{"compound": "a Ge vacancy near the interface of SiO2 on relaxed Si0.25Ge0.75(001)", "system": "6.1 Å into the Si0.25Ge0.75 from interface 2, at a site bonded to 3 Ge + 1 Si", "method": "TASK", "remark": "one site in one model; one charge is only metastable; the same calculation in HSE06 missed its lab check", "transition level above valence band of Si0.25Ge0.75 (-3/-4) [eV]": 1.12}